First-principles data

crystal	symmetry	case	theory	remark	result
3C-SiC	F-43m	Fe_Si, charge +2, 2 unpaired electrons, no free-carrier scattering, 1e20 defects/cm³	PBEsol (partly with r2SCAN force constants) + T-matrix and Boltzmann transport	the same calculation in r2SCAN missed its lab check on dopants that give free carriers; the defect's scattering is probably a little low; leaves out scattering by the defect's spin or reorientation; may not be converged in the phonon mesh; from a small supercell, whose images affect the defect strongly	phonon thermal conductivity at 300 K with defect-induced force-constant changes but no mass difference 321 W/m-K
zinc blende BP	-	Clᵢ, charge +1, no free-carrier scattering, 1e20 defects/cm³	HSE06 (partly with r2SCAN force constants) + T-matrix and Boltzmann transport	the same calculation in r2SCAN missed its lab check on dopants that give free carriers; from a small supercell, whose images affect the defect strongly	phonon thermal conductivity at 300 K including only the defect's force-constant perturbation and not its mass 267 W/m-K
ZnInGaO4	R3m	Sr on Zn's site, ordered model, neutral, 1e20 defects/cm³, averaged over directions	r2SCAN + T-matrix and Boltzmann transport	this method missed its lab check; the real, disordered material conducts heat much less well	phonon thermal conductivity at 300 K with the defect's mass mismatch but unchanged force constants 23.4 W/m-K; phonon thermal conductivity at 300 K with defect-induced force-constant changes but no mass difference 16.3 W/m-K
wurtzite ZnO	-	Nᵢ, charge +1, 2 unpaired electrons, no free-carrier scattering, averaged over directions	HSE06 (partly with r2SCAN force constants) + T-matrix and Boltzmann transport	the same calculation in r2SCAN missed its lab check on dopants that give free carriers; the defect's scattering is probably a little low; leaves out scattering by the defect's spin or reorientation; from a small supercell, whose images affect the defect strongly	κL at 300 K with 1 × 10¹⁷ defects/cm³ 54.1 W/m-K; 300 K lattice thermal conductivity at a defect density of 1E18 cm-3 53.9 W/m-K; κL at 300 K with 1 × 10¹⁹ defects/cm³ 51.8 W/m-K; κ_latt(300 K) at a defect concentration of 1×10²⁰ cm⁻³ 40.5 W/m-K; κph (T = 300 K, n_def = 1 × 10²¹ cm⁻³) 20.6 W/m-K
C	Fd-3m	Mo on C's site, charge +2, Mo relaxed off the site, no free-carrier scattering, 1e20 defects/cm³	r2SCAN + T-matrix and Boltzmann transport	this method missed its lab check on dopants that give free carriers	lattice thermal conductivity (T = 300 K, boundary mean free path Λb = 20 nm) 55.9 W/m-K; lattice thermal conductivity (T = 300 K, boundary mean free path Λb = 100 nm) 128 W/m-K; lattice thermal conductivity (T = 300 K, boundary mean free path Λb = 1000 nm) 211 W/m-K
Si-I	-	Bᵢ, charge -1, no free-carrier scattering	HSE06 (partly with r2SCAN force constants) + T-matrix and Boltzmann transport	the same calculation in r2SCAN missed its lab check on dopants that give free carriers; rough, as its electronic state depends on the k-points	κL at 300 K with 1 × 10¹⁷ defects/cm³ 173 W/m-K; 300 K lattice thermal conductivity at a defect density of 1E18 cm-3 170 W/m-K; κL at 300 K with 1 × 10¹⁹ defects/cm³ 144 W/m-K; κ_latt(300 K) at a defect concentration of 1×10²⁰ cm⁻³ 79.6 W/m-K
rutile SnO₂	P4₂/mnm	As_O, charge +3, As relaxed off the site, like an interstitial beside a vacancy, no free-carrier scattering, averaged over directions	PBEsol (partly with r2SCAN force constants) + T-matrix and Boltzmann transport	the same calculation in r2SCAN missed its lab check on dopants that give free carriers; the defect's scattering is probably a little low	κL at 300 K with 1 × 10¹⁷ defects/cm³ 38.3 W/m-K; 300 K lattice thermal conductivity at a defect density of 1E18 cm-3 37.6 W/m-K; κL at 300 K with 1 × 10¹⁹ defects/cm³ 32.5 W/m-K; κ_latt(300 K) at a defect concentration of 1×10²⁰ cm⁻³ 17.4 W/m-K; κph (T = 300 K, n_def = 1 × 10²¹ cm⁻³) 6.10 W/m-K
monoclinic HfO₂	P2₁/c	B_Hf, charge +3, B relaxed off the site, like an interstitial beside a vacancy, no free-carrier scattering, 1e20 defects/cm³, averaged over directions	PBEsol (partly with r2SCAN force constants) + T-matrix and Boltzmann transport	the same calculation in r2SCAN missed its lab check on dopants that give free carriers; the host's anharmonic force constants fit less well than usual	phonon thermal conductivity at 300 K with the defect's mass mismatch but unchanged force constants 12.2 W/m-K
zinc-blende GaAs	F-43m	interstitial P, charge -1, no free-carrier scattering, 1e20 defects/cm³	PBEsol (partly with r2SCAN force constants) + T-matrix and Boltzmann transport	the same calculation in r2SCAN missed its lab check on dopants that give free carriers; the defect's scattering is probably a little low; from a small supercell, whose images affect the defect strongly	phonon thermal conductivity at 300 K including only the defect's force-constant perturbation and not its mass 16.4 W/m-K
AlSb	F-43m	O on Sb's site, charge +1, O relaxed off the site, no free-carrier scattering	r2SCAN + T-matrix and Boltzmann transport	this method missed its lab check on dopants that give free carriers; the defect's scattering is probably a little low; rough, as it's largely extrapolated to long waves	κph (T = 300 K, n_def = 1 × 10²¹ cm⁻³) 4.52 W/m-K
bixbyite In₂O₃	-	Cd_In, C2-symmetric In site, charge -1, no free-carrier scattering, 1e20 defects/cm³	HSE06 (partly with r2SCAN force constants) + T-matrix and Boltzmann transport	the same calculation in r2SCAN missed its lab check on dopants that give free carriers; the defect's scattering is probably a little low	phonon thermal conductivity at 300 K with defect-induced force-constant changes but no mass difference 12.3 W/m-K
zinc-blende GeSi	F-43m	interstitial Pt, ordered model, neutral, 1e20 defects/cm³	HSE06 (partly with r2SCAN force constants) + T-matrix and Boltzmann transport	the same calculation in r2SCAN missed its lab check; may not be converged in the phonon mesh; from a small supercell, whose images affect the defect strongly; the real, disordered material conducts heat much less well; rough, as an atom is too loosely held to be harmonic	lattice thermal conductivity (T = 300 K, boundary mean free path Λb = 20 nm) 6.95 W/m-K; lattice thermal conductivity (T = 300 K, boundary mean free path Λb = 100 nm) 12.2 W/m-K; lattice thermal conductivity (T = 300 K, boundary mean free path Λb = 1000 nm) 17.5 W/m-K
cubic BAs	F-43m	Hf on B's site, charge -1, Hf relaxed off the site, like an interstitial beside a vacancy, no free-carrier scattering	HSE06 (partly with r2SCAN force constants) + T-matrix and Boltzmann transport	the same calculation in r2SCAN missed its lab check on dopants that give free carriers; may not be converged in the phonon mesh; rough, as it's largely extrapolated to long waves; rough, as its electronic state depends on the k-points; rough, as a distortion around the defect is nearly unstable	κph (T = 300 K, n_def = 1 × 10²¹ cm⁻³) 13.8 W/m-K
wurtzite InN	P6₃mc	C_N, neutral, 1 unpaired electron, averaged over directions	HSE06 (partly with r2SCAN force constants) + T-matrix and Boltzmann transport	the same calculation in r2SCAN missed its lab check; leaves out scattering by the defect's spin or reorientation; rough, as its electronic state depends on the k-points	κL at 300 K with 1 × 10¹⁷ defects/cm³ 132 W/m-K; 300 K lattice thermal conductivity at a defect density of 1E18 cm-3 128 W/m-K; κL at 300 K with 1 × 10¹⁹ defects/cm³ 103 W/m-K; κ_latt(300 K) at a defect concentration of 1×10²⁰ cm⁻³ 48.8 W/m-K; κph (T = 300 K, n_def = 1 × 10²¹ cm⁻³) 13.1 W/m-K
α-Al₂O₃	R-3c	H_O, charge -2, 1 unpaired electron, H relaxed off the site, like an interstitial beside a vacancy, no free-carrier scattering, 1e20 defects/cm³, averaged over directions	HSE06 (partly with r2SCAN force constants) + T-matrix and Boltzmann transport	the same calculation in r2SCAN missed its lab check on dopants that give free carriers; the defect's scattering is probably a little low; leaves out scattering by the defect's spin or reorientation	lattice thermal conductivity (T = 300 K, boundary mean free path Λb = 20 nm) 9.82 W/m-K; lattice thermal conductivity (T = 300 K, boundary mean free path Λb = 100 nm) 14.4 W/m-K; lattice thermal conductivity (T = 300 K, boundary mean free path Λb = 1000 nm) 20.2 W/m-K
β-Ga₂O₃	-	Nb_Ga, octahedral Ga site, charge +1, 1 unpaired electron, no free-carrier scattering, 1e20 defects/cm³, averaged over directions	r2SCAN + T-matrix and Boltzmann transport	this method missed its lab check on dopants that give free carriers; leaves out scattering by the defect's spin or reorientation	phonon thermal conductivity at 300 K with the defect's mass mismatch but unchanged force constants 18.5 W/m-K
zinc blende InAs	-	Cr_In, charge +1, 2 unpaired electrons, no free-carrier scattering, 1e20 defects/cm³	r2SCAN + T-matrix and Boltzmann transport	this method missed its lab check on dopants that give free carriers; the defect's scattering is probably a little low; leaves out scattering by the defect's spin or reorientation; the host's gap nearly or wholly closes in this functional	phonon thermal conductivity at 300 K with defect-induced force-constant changes but no mass difference 17.5 W/m-K
BN	F-43m	Mgᵢ, neutral, 1e20 defects/cm³	r2SCAN + T-matrix and Boltzmann transport	this method missed its lab check	lattice thermal conductivity (T = 300 K, boundary mean free path Λb = 20 nm) 46.1 W/m-K; lattice thermal conductivity (T = 300 K, boundary mean free path Λb = 100 nm) 89.9 W/m-K; lattice thermal conductivity (T = 300 K, boundary mean free path Λb = 1000 nm) 137 W/m-K
rock salt MgO	-	Zr_Mg, charge +1, 1 unpaired electron, no free-carrier scattering, 1e20 defects/cm³	HSE06 (partly with r2SCAN force constants) + T-matrix and Boltzmann transport	the same calculation in r2SCAN missed its lab check on dopants that give free carriers; the defect's scattering is probably a little low; leaves out scattering by the defect's spin or reorientation	lattice thermal conductivity (T = 300 K, boundary mean free path Λb = 20 nm) 16.1 W/m-K; lattice thermal conductivity (T = 300 K, boundary mean free path Λb = 100 nm) 24.1 W/m-K; lattice thermal conductivity (T = 300 K, boundary mean free path Λb = 1000 nm) 31.9 W/m-K
β-Si3N4	P63/m	Cd on Si's site, charge -2, no free-carrier scattering, 1e20 defects/cm³, averaged over directions	r2SCAN + T-matrix and Boltzmann transport	this method missed its lab check on dopants that give free carriers; the defect's scattering is probably a little low; this method makes the pure crystal's conductivity far too high	lattice thermal conductivity (T = 300 K, boundary mean free path Λb = 20 nm) 15.6 W/m-K; lattice thermal conductivity (T = 300 K, boundary mean free path Λb = 100 nm) 25.6 W/m-K; lattice thermal conductivity (T = 300 K, boundary mean free path Λb = 1000 nm) 35.4 W/m-K
alpha-GaN	-	B_N, charge -1, 1 unpaired electron, no free-carrier scattering, averaged over directions	HSE06 (partly with r2SCAN force constants) + T-matrix and Boltzmann transport	the same calculation in r2SCAN missed its lab check on dopants that give free carriers; the defect's scattering is probably a little low; leaves out scattering by the defect's spin or reorientation; the change in the bonds probably reaches beyond the atoms calculated; from a small supercell, whose images affect the defect strongly	κL at 300 K with 1 × 10¹⁷ defects/cm³ 238 W/m-K; 300 K lattice thermal conductivity at a defect density of 1E18 cm-3 232 W/m-K; κL at 300 K with 1 × 10¹⁹ defects/cm³ 193 W/m-K; κ_latt(300 K) at a defect concentration of 1×10²⁰ cm⁻³ 93.3 W/m-K; κph (T = 300 K, n_def = 1 × 10²¹ cm⁻³) 27.0 W/m-K
2H-AlN	-	Ru_Al, charge -2, 3 unpaired electrons, no free-carrier scattering, 1e20 defects/cm³	PBEsol (partly with r2SCAN force constants) + T-matrix and Boltzmann transport	the same calculation in r2SCAN missed its lab check on dopants that give free carriers; the defect's scattering is probably a little low; leaves out scattering by the defect's spin or reorientation	lattice thermal conductivity perpendicular to the c axis at 300 K 96.5 W/m-K; lattice contribution to the thermal conductivity in the c direction at 300 K 97.7 W/m-K
zinc blende ZnSe	F-43m	P_Se, charge -1, no free-carrier scattering	HSE06 (partly with r2SCAN force constants) + T-matrix and Boltzmann transport	the same calculation in r2SCAN missed its lab check on dopants that give free carriers; the defect's scattering is probably a little low	κL at 300 K with 1 × 10¹⁷ defects/cm³ 17.5 W/m-K; 300 K lattice thermal conductivity at a defect density of 1E18 cm-3 17.5 W/m-K; κL at 300 K with 1 × 10¹⁹ defects/cm³ 17.3 W/m-K; κ_latt(300 K) at a defect concentration of 1×10²⁰ cm⁻³ 15.5 W/m-K; κph (T = 300 K, n_def = 1 × 10²¹ cm⁻³) 10.4 W/m-K